First-principles data

We ran transition-state theory on rev-vdW-DF2//r2SCAN+rVV10 on tetrakis(ethylmethylamido)hafnium adsorbed on amorphous SiO$_2$ functionalized with 4.1 Si-CH$_3$ groups per square nanometer (A = 1.45 nm², P = 10 Pa) (remark: not checked against measurements; one patch of a glass that a learned potential made; the slab may have a lower form) and found that its log10 of the equilibrium fractional coverage by the intact molecule, ignoring reactions (250 °C) is -8.8.